We ran DFT (LDA) on GaAl2PAs2 (Imm2) (remark: doubtful) and found that its electron effective mass is 0.32 m0. We ran DFT-PBEsol on ScGaAl2O6 (R3) and found that its electron effective mass is 0.46 m0. We ran DFT (LDA) on In2Ga6TeSe7 (P3m1) and found that its electron effective mass is 0.07 m0. We ran DFT-PBEsol on α-quartz SiO2 (P3_221) (+2.4% biaxial strain in the (0001) plane) and found that its electron effective mass is 0.51 m0. Measurements on SiO2 (amorphous) find an electron mass of 0.5 m_e (film, tunnelling effective mass, thermally grown thin oxide, Fowler-Nordheim tunnelling). We ran DFT (LDA) on CaZn2P2 (P-3m1) (-2% biaxial strain in the (0001) plane) (remark: doubtful) and found that its electron effective mass is 0.33 m0. When La2YAlO6 (P-6m2) is calculated with DFT-PBE, the electron effective mass is 0.45 m0. We ran PBE+D3 on MgHg2ZnS4 (P3m1) and found that its electron effective mass is 0.10 m0. When Zn2CdHgTe4 (Cm) is calculated with DFT-PBE, the electron effective mass is 0.05 m0. We ran DFT-PBEsol on Zn2Sn3O8 (C2/m) and found that its electron effective mass is 0.23 m0. We ran BLYP on AlInO3 (R32) and found that its electron effective mass is 0.28 m0. When In2S3 (R-3c) is calculated with DFT-PBEsol, the electron effective mass is 0.08 m0. We ran DFT-PBE on Li2PtF6 (P4_2/mnm) (+2% biaxial strain in the (001) plane) (remark: doubtful) and found that its electron effective mass is 2.43 m0. When TaNbV2O10 (Amm2) (+3% biaxial strain in the (001) plane) is calculated with LDA+U, the electron effective mass is 1.20 m0. We ran DFT-PBE on Mg2SiO4 (Fd-3m) (+5.4% shear strain between [001] and [110]) and found that its electron effective mass is 0.38 m0. We ran rev-vdW-DF2 on AgAlTe2 (I-42d) (+1.6% biaxial strain in the (001) plane) and found that its electron effective mass is 0.10 m0. When Tl2MgZnH6 (Fm-3m) is calculated with DFT (LDA), the electron effective mass is 0.24 m0. When In2Ga5AlN8 (Cm) is calculated with DFT-PBE, the electron effective mass is 0.12 m0. We ran DFT-PBE on ordered Ge0.5Si0.5O2 (P2_1/c) (+2.4% biaxial strain in the (010) plane, other dimensions held) and found that its electron effective mass is 0.29 m0. When BaSrZr2O6 (Cmcm) (-0.8% biaxial strain in the (001) plane) is calculated with mBJ, the electron effective mass is 0.68 m0. We ran DFT-PBEsol on Sc2In2AlN5 (C2/m) (+1.5% uniaxial strain along [010], other dimensions held) and found that its electron effective mass is 0.53 m0. When YBiCr2O6 (R3) is calculated with DFT-PBE (remark: doubtful), the electron effective mass is 1.69 m0. We ran DFT (LDA) on ZnTe (+3.6% biaxial strain in the (001) plane) and found that its electron effective mass is 0.08 m0. In experiments on unstrained ZnTe (F-43m), the electron mass is 0.124 m_e. We ran DFT-PBE on Tl6NbAsSe8 (P-43m) (-3% biaxial strain in the (001) plane) and found that its electron effective mass is 0.35 m0. We ran DFT-PBEsol on MgGeN2 (R-3m) and found that its electron effective mass is 0.39 m0.